* HfI4 + (CH3)3CNH2 → Hf((CH3)3CNH)I3 + HI (protonolysis, gas phase): ωB97X-D3(BJ) r(Hf–I) of the reacting bond in the first reactant 2.64 Å, MBO of the reacting Hf–I bond in reactant 1 1.26, atomic charge of Hf in the first reactant from Hirshfeld population analysis 0.39 e, H–N interatomic distance for the bond undergoing reaction in the second reactant 1.02 Å, BO_Mayer(H–N) of the reacting bond in reactant 2 0.99
* product complex of HfI4 + Al(N(CH3)2)3 = Hf(N(CH3)2)I3 + Al(N(CH3)2)2I (gas-phase ligand exchange), 2S+1 = 1: ωB97X-D3(BJ) distance between the Hf and I atoms whose bond is broken in the reaction 4.34 Å, Mayer bond order (MBO) of the Hf–I bond cleaved during the reaction 0.00, distance between the Al and N atoms whose bond is broken in the reaction 1.94 Å, Mayer bond order (MBO) of the Al–N bond cleaved during the reaction 0.60, Hf-N internuclear distance for the bond formed in going from reactants to products 2.24 Å, Mayer bond index of the Hf-N bond that the reaction creates 0.67